Simulation summary

* Cd1 In6 O12 Sr3 Te1 in R3m, #160: DFT (r2SCAN) highest zone-center phonon frequency of the computed cell 674.8 cm^-1, alloy formation enthalpy from the I$\bar{4}$3m parent compounds Sr$_{4}$In$_{6}$O$_{12}$Te and Cd$_{4}$In$_{6}$O$_{12}$Te -2.756 meV/atom
* BaSrSnO4 in Cmcm: optB88-vdW computed energy band gap 2.9 eV
* B2 O3 Pb1 S3 Zr1 in P1, #1: DFT-PBEsol isotropic shear modulus μ (Hill approximation) 24.55 GPa, polycrystalline Young's modulus (Hill) 61.34 GPa, highest zone-center phonon frequency of the computed cell 1248 cm^-1, alloy formation enthalpy from the R$\bar{3}$ parent compounds PbB$_{2}$ZrO$_{6}$ and PbB$_{2}$ZrS$_{6}$ -13.15 meV/atom, Poisson's ratio (Hill) 0.249, polycrystalline longitudinal elastic wave velocity v$_{l}$ 4.003 km/s
* RbLiGa2S4 in I-4: PET-OMAD-S (machine-learned potential) bulk modulus B 32 GPa
* PdCuAl$_{2}$ intermetallic in P4/mmm, #123: hybrid DFT (HSE06) volume per atom 14 Å³/atom
* Al4Sb3As in P21: r²SCAN+D4 alloy formation enthalpy from the Pa$\bar{3}$ parent compounds AlAs and AlSb 19.91 meV/atom
* Li2Al2S3Se in C2: r²SCAN+D3(BJ)-ATM highest zone-center phonon frequency of the computed cell 440.2 cm^-1
* Hf$_{3}$RuZn$_{2}$ intermetallic in P4/mmm, #123: TM volume per atom 17 Å³/atom
* Al4 As3 B2 P3 in P3m1, #156: r²SCAN+D4 (remark: doubtful) static ε$_{r}$ 10
* MgZnO2 in P4/nmm, -1% biaxial strain in the (001) plane: PET-OMat-S (machine-learned potential) volume per atom 10 Å³/atom
* MnFe$_{2}$Pt intermetallic in R$\bar{3}$m, #166, same cell size and shape as MnFe$_{2}$Ni: DFT (r2SCAN) (remark: without LO-TO splitting) ω$_{max}$(Γ) 352 cm^-1
* gallium aluminum nitride (GaAl$_{3}$N$_{4}$) in P$\bar{4}$3m, #215, under biaxial strain of +0.75% in the (001) plane: LAK volume per atom 11 Å³/atom
* Bi2 Cl1 In1 Se1 Te3 in Cm, #8: DFT-PBEsol bulk modulus B 24 GPa
* BaPtZnGa$_{2}$ intermetallic in I$\bar{4}$m2, #119: hybrid DFT (HSE06) density of states N(E) averaged over approximately E$_{F}$ ± 0.2 eV 0.357 states/eV per atom
* scandium aluminum nitride (Sc$_{2}$AlN$_{3}$) in Immm, #71, +3.6% strain along [010], no Poisson relaxation: DD-RSH-CAM computed minimum direct energy gap 3.209 eV
* potassium mercury selenide (K$_{2}$HgSe$_{2}$) in I4/mmm, #139: DFT-PBEsol computed energy band gap 1.5 eV